We ran DFT-r2SCAN on trigonal MgPbZnSe3 (P3m1) (remark: without LO-TO splitting) and found that its ω_max(Γ) is 288 1/cm.
We ran DFT-HSE06 on rhombohedral SbAlF6 (R-3) (fixed IrAlF6 cell) (remark: without LO-TO splitting) and found that its ω_max(Γ) is 616 1/cm.
We ran DFT-r2SCAN on KHO (Cmc21) (remark: without LO-TO splitting) and found that its ω_max(Γ) is 3580 1/cm.
We ran DFT-r2SCAN on orthorhombic Ba5P4 (Cmce) (-1.5% equibiaxial strain in (001)) (remark: without LO-TO splitting) and found that its ω_max(Γ) is 368 1/cm.